Calculated properties

1. HfO2-on-germanium system with (001) substrate orientation, Ge dangling bond (backed by two Ge and one O) with added F (charge 0; 0.2 Å into the amorphous HfO2 from the interface; nearest its centre are F at 0.9 Å, Ge at 0.9 Å and O at 2.1 Å) in a stack: PBEsol on HSE06 geometries (remark: atoms' shifts narrowly missed their lab check; one small model of the interface) initial-state contribution to the defect-induced Hf 4f binding-energy shift of an atom 3.4 Å from the defect's center 0.07 eV, initial-state contribution to the defect-induced O 1s binding-energy shift of an atom 3.5 Å from the defect's center -0.05 eV, initial-state contribution to the defect-induced Hf 4f binding-energy shift of an atom 3.8 Å from the defect's center -0.10 eV, defect-induced ΔEB(O 1s) (initial state, averaged over 2 atoms 3.8 Å from the defect center) -0.01 eV, defect-induced initial-state Ge 2p binding-energy shift for one atom 3.8 Å from the defect center (lower-valued of 2 site types at that distance) -0.01 eV, initial-state Ge 2p BE shift due to the defect for the atom with the higher of 2 distinct values 3.8 Å from its center 0.05 eV
2. HfO2 on Si(110) with an interfacial SiO2 layer, interstitial H (charge -1; 0.6 Å into the amorphous SiO2 from the SiO2/HfO2 interface nearest the channel's lower face; nearest its centre are H at 0.0 Å, Hf at 2.0 Å and O at 2.2 Å) in a stack: PBEsol on HSE06 geometries (remark: atoms' shifts narrowly missed their lab check; one small model of the interface) initial-state contribution to the defect-induced Hf 4f binding-energy shift of an atom 3.6 Å from the defect's center -0.09 eV, initial-state contribution to the defect-induced Si 2p binding-energy shift of an atom 3.6 Å from the defect's center -0.42 eV, initial-state contribution to the defect-induced O 1s binding-energy shift of an atom 3.7 Å from the defect's center -0.34 eV
3. TiN(111)/orthorhombic Hf0.5Zr0.5O2/TiN(111) stack with 5.6 additional O atoms per nm², Y on Hf's site (2.9 Å into the orthorhombic Hf0.5Zr0.5O2 from the electrode's outer plane that the polarization points towards; nearest its centre are Y at 0.0 Å, O at 2.2 Å and O at 2.2 Å) in a stack: PBEsol on r2SCAN geometries (remark: atoms' shifts narrowly missed their lab check; one small model of the interface; the oxide has a head-to-head domain wall) initial-state contribution to the defect-induced Hf 4f binding-energy shift of an atom 3.7 Å from the defect's center -0.03 eV